Simulation summary

* CuAu₃In₈ in P422, tetragonal: HSE06 formation energy -0.16 eV/atom
* Nb₂Pt₂Ag₅Pd₃ in Cm, monoclinic: rev-vdW-DF2 (remark: doubtful: it includes the strain energy of another functional's geometry) formation energy -0.13 eV/atom
* Y7Ni2TeSe in Imm2: r2SCAN+rVV10 (remark: doubtful: it includes the strain energy of another functional's geometry) formation energy -0.83 eV/atom
* ordered CdSn₀.₇₅Ge₀.₂₅As₂ in C2, monoclinic: r2SCAN formation energy -0.18 eV/atom
* Mg₇Sn in I4/mmm, tetragonal: BEEF-vdW (remark: doubtful: it includes the strain energy of another functional's geometry) formation energy -0.04 eV/atom
* rubidium orthosilicate in P1̄, triclinic: r2SCAN formation energy -2.18 eV/atom
* In₄GaNAs₄ in I4̄, tetragonal: PET-OMat-S (machine-learned potential) formation energy -0.16 eV/atom
* Pd₅PtB₄ in C2, monoclinic: BLYP (remark: doubtful: it includes the strain energy of another functional's geometry) formation energy -0.07 eV/atom